Simulation summary

Task: estimate the HSE06 hybrid DFT result for trigonal N2 Ta1 Y1 (P3m1) (P3m1 order with 38% unlike pairs).
Answer: theoretical band gap 0.0 eV

Q: What does revTPSS give for tetragonal Al1 Co1 Cu1 (I4mm)?
A: The theoretical band gap is 0.0 eV.

Task: estimate the HISS+SOC result for tetragonal Ga1 Mg2 Zr1 (I4/mmm) (on the lattice of ZrIn2Ga).
Answer: theoretical band gap 0.0 eV

Q: What does HSE06 hybrid DFT give for cubic Ge1 Sc2 Te4 (Fd-3m)?
A: The theoretical band gap is 0.9 eV.